Calculated properties

orthorhombic disilicon carbide (Si2C) [C2221, orthorhombic], (010) facet, thickness t = 7.3 Å
functional: BLYP
remark: doubtful: the cells may differ in a second way, such as a distortion that only some of them made, so their differences needn't come from the stated change
near-Fermi-level density of states (DOS, window half-width ≈ 0.2 eV): 0.231 states/eV per atom

W2MoGe2Si4 [Fmm2], (100) surface, 4.6 Å film
functional: GGA-PBEsol
near-Fermi-level density of states (DOS, window half-width ≈ 0.2 eV): 0.623 states/eV per atom